{"formula": "InMg3Co", "sg": "P4/mmm", "xc": "PBEsol+DMFT", "largest lasting moment of a d shell in the paramagnet [μB]": 0.208, "largest instantaneous moment of a d shell [μB]": 1.231, "mass enhancement of the quasiparticles": 1.325}